* triclinic Ni₁₇Ga₆O₂₆(110) slab (P1, No. 1): r²SCAN+U (remark: may be polar) surface energy 1.50 J/m²
* rhombohedral NbMnCo₃Si(10-17) slab (R3m, No. 160): r²SCAN surface energy 2.58 J/m²
* cubic Mg₃Ni₂Ge(110) slab (Fd-3m, No. 227), spin-unpolarized: r²SCAN surface energy 1.32 J/m²
* tetragonal Zn₅In₄Ga₄S₁₇(211) slab (I-4, No. 82): r²SCAN+rVV10 (remark: may be polar) surface energy 0.73 J/m²
* triclinic Cs₂NiPt₃Ge₄(01-1) slab (P1, No. 1), spin-unpolarized: r²SCAN surface energy 0.45 J/m²
* hexagonal InTi₄N₃(20-21) slab (P6₃/mmc, No. 194): r²SCAN surface energy 1.97 J/m²
* wadeite-type K₂TiSi₃O₉(10-10) slab: r²SCAN surface energy 0.91 J/m²
* hexagonal ScZrRe₃Al(10-13) slab (P6₃mc, No. 186): GGA-PBEsol surface energy 2.68 J/m²
* hexagonal ordered WTe₀.₅Se₁.₅(0001) slab (P-6m2, No. 187): r²SCAN+rVV10 surface energy 0.19 J/m²
* rhombohedral Ba₄Zn₄Ge₁₉(12-32) slab (R3c, No. 161): r²SCAN (remark: may be polar) surface energy 0.79 J/m²
* orthorhombic HfZrSiN₄(011) slab (Imma, No. 74): r²SCAN surface energy 1.53 J/m²
* cubic LiMgPt₂(331) slab (Fm-3m, No. 225): r²SCAN surface energy 1.60 J/m²